Task: estimate the DFT-PBEsol result for MoO2 (Fm-3m).
Answer: lattice constant a 4.900 Å and mean distance from the Mo site to its 8 nearest neighbours 2.122 Å

Task: estimate the DFT-PBEsol result for hexagonal CdSe (+2% [0001] uniaxial strain).
Answer: lattice constant a 4.269 Å, lattice constant c 7.152 Å, density 5.631 g/cm³, mean distance to the nearest neighbour 2.634 Å, shortest distance from Cd to its first shell of neighbours 2.634 Å and longest distance from Cd to its first shell of neighbours 2.648 Å
As measured, unstrained CdSe (P63mc) has a = 6.05 Å. As measured, unstrained CdSe (cadmoselite, wurtzite type, P63mc) has a density of 5.66 g/cm³ (X-ray density).